Calculations on (NH4)2TiF6 (space group P-3m1) with r2SCAN+rVV10 shifted to the HSE06 gap yield a refractive index at 589 nm (across c) of 1.57 and a refractive index at 589 nm (along c) of 1.54.